Q: What does PBE give for SnF2 [P42/mnm] (remark: doubtful: it includes the strain energy of another functional's geometry)?
A: The ΔE relative to P212121 is 83.63 meV/atom.

Q: What does SCAN give for paratellurite (tellurium(IV) oxide) (remark: doubtful: it includes the strain energy of another functional's geometry)?
A: The ΔE relative to P212121 is -3.22 meV/atom.

Task: estimate the rev-vdW-DF2 result for tetragonal germanium(II) fluoride [#136].
Answer: ΔE relative to P212121 138.9 meV/atom